DFT results

GaAs [F-43m], Zn_Ga at the ISF on the (111) plane, -1 charge state, referenced to the corresponding bulk site on the energetically favored side of the polar fault / r2SCAN (VASP) (remark: not checked against measurements; uncertain by about 0.005 eV from the potential step across the fault) / site energy ΔE in a hexagonal (h) stacking environment, 0.4 Å from the centre of the planar defect towards the cation-terminated face 0.014 eV / relative energy of the site in a hexagonally stacked layer 2.9 Å from the fault centre towards the anion-terminated face 0.002 eV / segregation energy in a cubic-stacked layer 3.7 Å from the fault centre towards the cation face 0.014 eV / segregation energy in a cubic-stacked layer 10.2 Å from the fault centre towards the cation face 0.002 eV